Task: estimate the r²SCAN+D4 result for disilyl telluride (space group P-1, #2) (species: H2 SiH4, start: crystal).
Answer: energy required to liberate one H2 molecule -0.01 eV per molecule, first-step weight loss due to H2 release 2.83 % and first-step weight loss due to SiH4 release 22.6 %